LMBJ run on O3 Pb1 Pt1 in Cmcm, on the lattice of BaPtO3 finished: CBM effective mass = 0.80 m_e
r2SCAN run on Al3 Rh4 W1 in I4/mmm finished: density of states within about 0.2 eV of the Fermi energy = 0.808 states/eV per atom
r2SCAN run on Cu3 Hg4 in I4/mmm finished: density of states within about 0.2 eV of the Fermi energy = 0.289 states/eV per atom, second-order elastic constant C11 = 80.09 GPa, second-order elastic constant C12 = 82.22 GPa, second-order elastic constant C13 = 68.80 GPa, second-order elastic constant C33 = 68.77 GPa, second-order elastic constant C44 = -17.15 GPa
LAK run on Al2 As3 In2 N1 in P-4m2 finished: volume = 22.9 Å³ per atom
mBEEF run on Mg4 Sr1 Y3 in P4/mmm, on the lattice of SrCa3Mg4 finished: density of states within about 0.2 eV of the Fermi energy = 0.994 states/eV per atom
r2SCAN run on corundum-type Mg4Ta2O9 in P-3c1, P-3c1 order with 50% unlike pairs (remark: doubtful: it includes the strain energy of another functional's geometry) finished: ΔEf = -3.14 eV/atom
r2SCAN run on ZrNbMo2Cr4C4 in I4mm finished: unit-cell parameter a = 4.413 Å, cell length c = 14.18 Å, density = 7.603 g cm⁻³, avg. NN distance rNN = 2.009 Å, d_min(Zr–first shell) = 2.207 Å, distance from zirconium to the furthest atom in its first coordination sphere = 2.233 Å
PBEsol run on CaCdOS in P63mc, +1.5% uniaxial strain along [0001] finished: volume = 19.2 Å³ per atom